DFT results

Formula	Symmetry	Method	Result	experiment
ZnPtS2	P42/mmc	HSEsol	formation energy -0.72 eV per atom	-
Ni3Pt	I4/mmm	PBE	max. atomic moment 0.74 μ_B; volume magnetization μ_0M 0.58 T; spin polarization ratio at the Fermi energy (absolute value) 74 %; energy of the lowest non-ferromagnetic order relative to the ferromagnetic state 39 meV per magnetic atom	Ni0.75Pt0.25 (alloy): saturation moment per atom 0.44 μB